compound  symmetry  method  result
LiMgGa4  P-6m2  r2SCAN meta-GGA  imaginary part of the dielectric constant due to interband transitions at 3 eV 29; imaginary part of the dielectric constant due to interband transitions at 5 eV 4.4
BaIrO₃  C2/c  r2SCAN meta-GGA  L* (CIELAB colour) 52; a* -1; colour coordinate b* 1; C*_ab 2
Ag₄Al₂MgY  R3̄m  r2SCAN meta-GGA  enthalpy of formation -0.2 eV per atom
GaSc₂Zn  P4/mmm  r2SCAN meta-GGA  shortest Sc–Zn bond length 2.88 Å; shortest Sc–Ga bond length 2.90 Å